## Sn₂AuNi₃ (P3m1)
mBEEF results
remark: doubtful: it includes the strain energy of another functional's geometry
configurational energy relative to the ordered P6/mmm structure containing 67% unlike pairs: -23.53 meV atom⁻¹